Calculated properties

When Al4SbP3 (P-43m) is calculated with PBEsol, the ΔH_mix relative to AlP (F-43m) and AlSb (F-43m) is 59.38 meV per atom.
We ran PBEsol on Al6Sb5P (Cm) (remark: doubtful: it includes the strain energy of another functional's geometry) and found that its ΔH_mix relative to AlP (F-43m) and AlSb (F-43m) is 23.39 meV per atom.